Computed values

[PBEsol ΔSCF on r2SCAN+rVV10 geometries] amorphous HfO2 with 6.7 OH per nm², C atom (bonded to H and 2 N; C-N 1.33 to 1.34 Å) of intact adsorbed 1,2,4-triazole, coverage 0.84 per nm² (remark: its lab check passed, but had no case like this; one small patch, and a learned potential made the glass; less sure, as electrons probably drifted into a level that the hole pulls down): C 1s XPS binding energy referred to the vacuum level of the surface before adsorption and calibrated to a single measured peak = 291.67 eV
[r2SCAN+rVV10] amorphous SiO2 bearing 4.1 silicon-bound CH3 groups per square nanometer, surface Si atom (bonded to 2 O and C, and to O of the adsorbate; 1.9 Å below the adsorbate-free surface's top heavy atom) beside reacted OH (bonded to the surface, from which CH3 came loose), surface coverage 0.69 nm⁻² (remark: one small patch, and a learned potential made the glass; other products may be lower): shortest Si–O bond = 1.62 Å, d_max(Si–O) = 1.64 Å, d(Si–C) = 1.84 Å, r(Si_surf–O_ads) = 1.64 Å
[HSE06 hybrid DFT] Σ39 (752)[-111] symmetric tilt grain boundary in diamond-cubic Si (remark: from thin grains and few k-points, so it can be tenths of an eV off): calculated energy gap = 1.42 eV, highest occupied level relative to the bulk VBM = -0.05 eV, lowest unoccupied state energy referenced to the bulk conduction-band minimum = 0.23 eV
[DFT-LDA] rutile-phase TiO2 with 2 substitutional Ge on the Ti sublattice per 8-formula-unit supercell, single quasi-random configuration, unstressed, Imm2 (No. 44), undistorted rutile cell axes, a ≤ b (remark: the same calculation in r2SCAN+rVV10 missed its lab check; functionals disagree on whether it's polar; undoped rutile TiO2 comes out much too soft): frequency of the soft mode polarized along a = 22 cm⁻¹, soft-mode wavenumber along b = 22 cm⁻¹, frequency of the soft mode polarized along c = 252 cm⁻¹, a-axis soft-mode contribution normalized to the a-axis ionic dielectric constant = 0.15, fraction of the b-axis ionic permittivity due to the soft mode = 0.15, soft-mode dielectric strength normalised to the sum over all polar phonons (E ∥ c) = 0.93
[r2SCAN+rVV10] Nd-doped tetragonal (P42/nmc) HfO2 with Nd on 6.25% of cation sites and compensating vacancies on 1.56% of O sites, coherent with the (001) plane of the polar phase at -2% biaxial strain, in its own most stable orientation, one SQS supercell (Hf30Nd2O63) (remark: this method missed its lab check; the tetragonal cell is distorted, and is tetragonal only on average): one third of the trace of the static dielectric tensor at fixed strain = 32.3, clamped out-of-plane static dielectric constant with the c axis lying in the film plane = 35.5, smallest principal value of ε_r^S (static) = 22.5, middle principal static relative permittivity at fixed strain = 35.0, largest eigenvalue of the static dielectric tensor at fixed strain = 39.4
[r2SCAN+rVV10] shorted FeCAP made of (001)-oriented Pca21 HfO2 and (111)-oriented, vanadium-terminated VN electrodes, 8 cation layers thick, VN (NaCl structure) strained to the film's in-plane lattice, single-domain state, abrupt interfaces, polarization zero at cubic fluorite (remark: this method missed its lab check; includes any change in the interface's bonding): change in electron Schottky barrier height on polarization reversal (P away from minus toward the electrode) = -0.33 eV, Φ_n(P away from electrode) − Φ_n(P toward electrode), scaled to a thick film = -0.30 eV, effective electrode screening length (λ_eff) = -0.025 Å
[r2SCAN+rVV10//rev-vdW-DF2] conversion of adsorbed IrH(CO)3 and adsorbed hydrogen into adsorbed Ir(CO)3 and adsorbed H2 on Al/Ir-terminated IrAl(110) (remark: this method puts whole depositions too far uphill): reaction energy with each species adsorbed separately = 0.79 eV
[HSE06 hybrid DFT] HfSiO4 in I41/amd, interstitial H next to interstitial H, charge -1, spin 1/2, about C2 symmetry, nucleus: O with 1 Si at 1.74 Å and 2 Hf at 2.10 to 2.11 Å, 2.1 Å from the atom with the most spin, mean of 2 alike (remark: this charge is never the stable one): ¹⁷O isotropic hyperfine coupling constant = 2.21 MHz, axial component of the ¹⁷O hyperfine tensor, (A∥ − A_iso)/2 = -5.53 MHz, ¹⁷O quadrupole coupling constant = 2.86 MHz, η_EFG = 0.63, Voronoi atomic spin population ρ = 0.029 electrons, local p-channel spin population (PAW-sphere projection) = 0.021 electrons
[LAK on r2SCAN geometries] amorphous In-Zn-O with In:Zn = 1:5, O atom (bonded to 4 Zn; 2.62 Å from the defect) at an O vacancy (charge +2; the missing O was bonded to 4 Zn; nearest metals Zn at 1.9 Å, Zn at 2.0 Å, Zn at 2.1 Å, Zn at 2.5 Å and Zn at 2.9 Å) (remark: such values missed their lab check; a learned potential made the glass): ¹⁷O QCC (C_Q) = -1.74 MHz
[HSE06 on r2SCAN geometries] amorphous phase of In-Ga-Zn-O with 1:2:1 cation stoichiometry, O atom (bonded to 2 Ga and 1 Zn at 1.82 to 2.07 Å), pristine structure from quench run 1 (remark: such values missed their lab check; a learned potential made the glass): ¹⁷O QCC (C_Q) = 5.76 MHz
[r2SCAN+rVV10] amorphous Si28B24N54C8H10 cell representing SiBCN with 8 at.% H, reaction Si-N + NH3 → Si-NH2 + H-N of one molecule with one Si-N bond, at one 1.84 Å bond picked for a low transition state and for a low product, with the attacked Si bonded to 4 N, and the leaving N to 3 Si at angles of 108° and 129° to the bond, at the transition state (remark: the glass is a bond-switching model): imaginary normal-mode frequency with the remainder of the glass matrix immobilized = 222 cm⁻¹, Si···N separation of the attacked centre and the leaving atom = 2.88 Å, separation between the Si under attack and the incoming molecule's N = 1.91 Å, internuclear distance r from the transferred H to the N of the attacking molecule = 1.04 Å, d(N_leaving–H_transferred) = 2.01 Å
[ωB97M-V//ωB97X-D3(BJ)] the gas-phase dissociation As2H4⁺ → AsH2AsH + H⁺, parent molecule: diarsane (remark: not checked against measurements): dissociation energy at 0 K = 7.74 eV
[r2SCAN meta-GGA] interstitial Cl in amorphous In-Zn oxide (In:Zn = 2:1), charge -1, as a chloride ion, with Cl bonded to Zn at 2.38 Å, Zn at 2.39 Å, In at 2.67 Å (remark: a learned potential made the glass): wavenumber of the highest harmonic normal mode of the defect in a frozen host = 239 cm⁻¹, Bader charge of that Cl = -0.67 e
[ωB97M-V/SMD//B3LYP-D4] the aqueous cleavage of the Si-N bond of Si(OH)3-NH2 (a cluster model of silicon nitride) by H2F3⁻, 3 further explicit waters, etchant at 1 mol/L, associative path (remark: this method missed its lab check): complexation free energy at 25 °C (reactant complex minus separated reactants) = -4.7 kJ/mol, free energy of TS1 (Si–F formation with H transfer) relative to the isolated reactants at 25 °C = 15.8 kJ/mol, ΔG_IM relative to the sum of the isolated reactants (adduct intermediate, T = 25 °C) = -46.2 kJ/mol, ΔG of TS2 vs. separated reactants (Si–N cleavage, 25 °C) = -33.3 kJ/mol, G(product complex) − G(separated reactants) at 25 °C = -75.7 kJ/mol
[r2SCAN meta-GGA] amorphous phase of In-Ga-Zn-O with 2:1:1 cation stoichiometry, O atom (neighbours Ga at 1.91 Å (which has 5 O), Zn at 1.97 Å (4 O), In at 2.17 Å (6 O), Zn at 2.34 Å (5 O); 2.36 Å from the defect) at interstitial H (charge 0; as H on metal; nearest metals Ga at 1.9 Å, Zn at 2.6 Å, Ga at 2.7 Å, Ga at 2.8 Å and In at 2.9 Å) (remark: a learned potential made the glass; this form is never the stable one in HSE06): spin-up minus spin-down s-electron count in the atomic PAW sphere = 0.003 electrons, l = 1 projected spin population in the atom's PAW augmentation sphere = 0.140 electrons
[ωB97M-V/C-PCM//B3LYP-D4] HF2⁻ attack on a Sn(OH)3-OSn(OH)3 cluster representing SnO2 with Sn–O bond rupture in aqueous medium, 1 further explicit water, etchant at 1 mol/L, a path on which the metal first binds the new group (remark: this method missed its lab check; includes the metal's uptake of water; the metal may hold too few waters; with so few waters the separated reactants lie too high, so the etchant seems too reactive; forms with a further bridge, which can be much lower, were left out): third-intermediate free energy relative to infinitely separated reactants (non-water ligand added to the metal, bond still intact, T = 25 °C) = -141.4 kJ/mol, G(TS4) − G(separated reactants) for Sn-O cleavage at 25 °C = -88.4 kJ/mol, G(product complex) − G(separated reactants) at 25 °C = -89.5 kJ/mol
[r2SCAN meta-GGA] amorphous phase of In-Ga-Zn-O with 3:1:2 cation stoichiometry, In atom (bonded to 6 O at 2.07 to 2.62 Å), pristine structure from quench run 6 (remark: such values missed their lab check, which had only other elements; a learned potential made the glass): ¹¹⁵In C_Q = -210 MHz, quadrupolar asymmetry = 0.85
[r2SCAN+rVV10] Co(CO)3(NO) on the bare (010) surface of orthorhombic NiSi (Pnma, b the shortest lattice parameter), molecular adsorbate, areal density 0.89 nm⁻² (remark: partly dissociated, with a bond stretched by over 18%; the thin slab distorts; the surface is metastable, as it has a lower form; a bond of the surface opens): largest change in Co-N bond length on adsorption = 0.383 Å, largest change in N-O bond length on adsorption = 0.346 Å, largest change in Co-C bond length on adsorption = 0.052 Å
[HSE06 on r2SCAN geometries] amorphous Ga-Zn-O with Ga:Zn = 2:1, O atom (bonded to 2 Ga and 2 Zn; 3.94 Å from the defect) at interstitial H (charge -1; as H on metal; nearest metals Ga at 1.6 Å, Ga at 2.1 Å, Ga at 2.9 Å, Zn at 3.1 Å and Zn at 3.2 Å) (remark: such values missed their lab check; a learned potential made the glass; usually not the lowest form at this charge; includes a lasting rearrangement of the glass): ¹⁷O QCC (C_Q) = -4.06 MHz
[rev-vdW-DF2] Ru(CO)4 on O-precovered Ru(0001) (7.9 O/nm²), surface cell area 1.02 nm²: shortest adsorbate-surface Ru-Ru bond length = 2.64 Å, nearest-neighbour C_ads–Ru_surf distance = 2.03 Å, longest Ru–C bond in the adsorbed species = 1.97 Å, longest C–O bond in the adsorbed species = 1.23 Å, adsorbate Ru–O bond length = 2.26 Å
[harmonic transition-state theory on rev-vdW-DF2] SiF3I* dissociation into SiF2I* and F* on the Si-terminated C49-TiSi2(021) surface (a < c < b) (remark: this method missed its lab check on barriers; the path may rise further; only an estimate, as no saddle converged): lg(k_fwd/s⁻¹) at 200 °C = 8.9, lg(k_fwd/s⁻¹) at 300 °C = 9.4, lg(k_fwd/s⁻¹) at 400 °C = 9.8, reactive sticking coefficient at 300 °C (log10) = -4.5
[B2GP-PLYP-D3(BJ)//ωB97X-D3(BJ)] gas-phase dissociative ionization e⁻ + Rh(C5Me5)(CO)2 → Rh(CO)2⁺ + C5Me5 + 2 e⁻ (remark: not checked against measurements; a ground state's spin is unsure): thermodynamic energy threshold E_thr at 0 K = 12.17 eV
[HSE06 ΔSCF on r2SCAN geometries] HfZrO4 in Pc, C on O's site next to C on O's site, polar orthorhombic phase, Hf and Zr in alternate (001) planes, charge 0, on the O site with 2 Hf at 2.12 to 2.24 Å and 2 Zr at 2.15 to 2.26 Å and the O site with 2 Hf at 2.13 to 2.25 Å and 2 Zr at 2.13 to 2.26 Å, atom: C with 1 C at 1.36 Å, 2 Zr at 2.19 to 2.23 Å and 2 Hf at 2.45 to 2.82 Å, part of the defect (remark: such values missed their lab check): C 1s BE shift referenced to the carbon-on-oxygen defect with charge -2 = 3.29 eV
[r2SCAN meta-GGA] ZrC in Fm-3m, neutral Zr vacancy, reconstructed, host C atoms displaced from their lattice sites, Zr chemical potential referenced to elemental Zr (remark: not checked against measurements): E_form = 8.1 eV
[r2SCAN+rVV10] anatase TiO2 with 4 F for O and 1 Ti vacancy in 8 formula units, lowest arrangement found, stress-free, space group P2, the ideal anatase cell's axes a ≤ b (remark: not checked against measurements): cell length a = 3.809 Å, lattice parameter b = 3.809 Å, length of lattice vector c = 9.335 Å, cell volume per formula unit = 33.86 Å3, maximum deviation from 90° of the angles between lattice vectors = 0.5 deg
[ωB97M-V//ωB97X-D3(BJ)] gaseous CaMe, name: methylcalcium (remark: not checked against measurements): VIE = 5.40 eV, adiabatic IP = 5.38 eV, EA (vertical) = 0.84 eV, EA (adiabatic) = 0.89 eV, anion vertical electron detachment energy (VEDE) = 0.87 eV
[GGA-PBEsol] tetragonal Hf0.5Zr0.5O2 (P42/nmc), coherent with the (111) plane of the polar phase at -1% biaxial strain, in its own most stable orientation, one SQS supercell (Hf16Zr16O64) (remark: not checked against measurements): direction-averaged optical permittivity = 5.38
[PBEsol (partly with r2SCAN force constants) + T-matrix and Boltzmann transport] zinc-blende AlP in F-43m, Sn on Al's site, charge +1, no free-carrier scattering (remark: the same calculation in r2SCAN missed its lab check on dopants that give free carriers; the defect's scattering is probably a little low): critical defect concentration for a 10% drop in κ_L at 300 K = 2.8e+18 per cm³, critical defect concentration for a 50% drop in κ_L at 300 K = 8.4e+19 per cm³
[RPBE ΔSCF on r2SCAN+rVV10 geometries] bare Al(111), surface Al atom (bonded to 9 Al, and to Cl of the adsorbate; 0.3 Å above the adsorbate-free surface's top heavy atom) beside intact adsorbed AlMe2Cl, coverage 0.91 per nm² (remark: its lab check passed, but had no case like this): Al 2p3/2 XPS peak position on a Fermi-referenced binding-energy scale calibrated with one measured line = 73.13 eV, ΔBE(Al 2p3/2) vs. the substrate peak = 0.49 eV
[GGA-PBEsol] polar o-ZrO2 with 6.25% of the cations replaced by Cd and 3.12% of the O sites left vacant as compensation, fully relaxed at zero stress, one Zr30Cd2O62 special quasirandom structure, uniform switching path that exchanges the polar and spacer layers (remark: not checked against measurements): ferroelectric switching energy barrier = 49.2 meV per formula unit, relative energy of the reversed state (initial state = 0, dopants not redistributed) = 40.1 meV per formula unit, half the switched polarization along c = 48.6 μC/cm²
[HSE06-D3(BJ)//r2SCAN+rVV10] H-terminated Si(001)-(2×1) except at the reaction site, reaction SiH3Cl(g) → SiH2Cl* + H* (dissociative adsorption; SiH2Cl goes to the Ge atom and H to the Si atom) at the two atoms of one dimer (bare Si and bare Ge), 2.36 nm² surface cell (remark: not checked against measurements): adsorption energy before reaction (negative if bound) = -0.57 eV, E(product) − E(separated reactants) = -2.29 eV
[HSE06 on r2SCAN geometries] reduced-density amorphous InGaZnO4 (ρ = 4.75 g cm⁻³), O atom (neighbours Ga at 1.84 Å (which has 4 O), Ga at 1.88 Å (3 O), Ga at 1.94 Å (4 O); 2.72 Å from the defect) at an O vacancy (charge +1; the missing O was bonded to 2 In and 1 Ga; nearest metals Ga at 1.8 Å, In at 2.3 Å, In at 2.6 Å, Zn at 2.7 Å and Ga at 3.1 Å) (remark: not checked against measurements; a learned potential made the glass; this form is never the stable one in HSE06): A_iso(¹⁷O) = -62.6 MHz, principal ¹⁷O hyperfine coupling constant of smallest magnitude = -51.5 MHz, principal value of A(¹⁷O) with the second-largest magnitude = -52.0 MHz, ¹⁷O hyperfine tensor eigenvalue of greatest magnitude = -84.4 MHz